DFT results

| Compound | Space group | System | experimental value | Functional | Result |
|---|---|---|---|---|---|
| Bi2MgTe4 | C2/m | - | - | r2SCAN+rVV10 | D_calc 6.81 g/cc; decomposition energy ΔE_d (compound minus competing phases) 22 meV atom⁻¹; atomisation energy per atom 2.88 eV per atom |
| Hf8Si15Ti25 | I422 | - | - | DFT-r2SCAN | D_calc 6.43 g/cc; decomposition energy ΔE_d (compound minus competing phases) 86 meV atom⁻¹; atomisation energy per atom 5.58 eV per atom; electronic density of states at the Fermi level N(E_F) 0.54 per eV per atom |
| CuGeTi | I4/mmm | - | - | DFT-r2SCAN | D_calc 7.05 g/cc; decomposition energy ΔE_d (compound minus competing phases) 11 meV atom⁻¹; atomisation energy per atom 4.62 eV per atom; electronic density of states at the Fermi level N(E_F) 0.58 per eV per atom |
| TiNi5Te2 | I4/mmm | - | - | DFT-r2SCAN | D_calc 7.43 g/cc; decomposition energy ΔE_d (compound minus competing phases) -5 meV atom⁻¹; atomisation energy per atom 4.40 eV per atom; electronic density of states at the Fermi level N(E_F) 0.37 per eV per atom |
| BSe3W | P-3m1 | - | - | rev-vdW-DF2 | D_calc 7.48 g/cc; decomposition energy ΔE_d (compound minus competing phases) 12 meV atom⁻¹ |
| Cs3CuWS5 | Pnma | - | - | r2SCAN+rVV10 | D_calc 4.01 g/cc; decomposition energy ΔE_d (compound minus competing phases) 72 meV atom⁻¹; atomisation energy per atom 4.07 eV per atom |
| AlNaS2 | R-3m | - | - | DFT-r2SCAN | D_calc 2.65 g/cc; decomposition energy ΔE_d (compound minus competing phases) 41 meV atom⁻¹; atomisation energy per atom 4.02 eV per atom |
| O4TiTl4 | I-4 | - | - | DFT-r2SCAN | D_calc 8.28 g/cc; decomposition energy ΔE_d (compound minus competing phases) 34 meV atom⁻¹; atomisation energy per atom 4.28 eV per atom |
| Ba2Ge3Ir3 | P63/mcm | - | - | r2SCAN+rVV10 | D_calc 8.58 g/cc; decomposition energy ΔE_d (compound minus competing phases) 290 meV atom⁻¹; atomisation energy per atom 5.32 eV per atom; electronic density of states at the Fermi level N(E_F) 0.36 per eV per atom |
| ZrN2 | I4/mcm | - | - | DFT-r2SCAN | D_calc 6.57 g/cc; decomposition energy ΔE_d (compound minus competing phases) 456 meV atom⁻¹; atomisation energy per atom 6.03 eV per atom; electronic density of states at the Fermi level N(E_F) 0.13 per eV per atom |
| MgTi7V7O24(SO4) | P1 | - | - | r2SCAN+U | D_calc 3.70 g/cc; decomposition energy ΔE_d (compound minus competing phases) 111 meV atom⁻¹ |
| LaNi2Sb2 | P4/nmm | - | - | DFT-r2SCAN | D_calc 8.20 g/cc; decomposition energy ΔE_d (compound minus competing phases) -26 meV atom⁻¹; atomisation energy per atom 4.41 eV per atom; electronic density of states at the Fermi level N(E_F) 0.43 per eV per atom |
| zircon O4ScV | - | - | density 3600 kg/m³ | DFT-r2SCAN | D_calc 3.78 g/cc; decomposition energy ΔE_d (compound minus competing phases) -55 meV atom⁻¹; atomisation energy per atom 6.48 eV per atom |
| B5C2N5 | P2/c | - | - | DFT-r2SCAN | D_calc 2.17 g/cc; decomposition energy ΔE_d (compound minus competing phases) 61 meV atom⁻¹; atomisation energy per atom 6.93 eV per atom |
| Fe5MnSi4 | Cmcm | - | - | DFT-r2SCAN | D_calc 6.21 g/cc; decomposition energy ΔE_d (compound minus competing phases) 96 meV atom⁻¹; atomisation energy per atom 4.71 eV per atom; electronic density of states at the Fermi level N(E_F) 0.45 per eV per atom |
| C2NTaW2 | Amm2 | non-spin-polarized | - | DFT-r2SCAN | D_calc 15.39 g/cc; atomisation energy per atom 7.85 eV per atom; electronic density of states at the Fermi level N(E_F) 0.109 per eV per atom |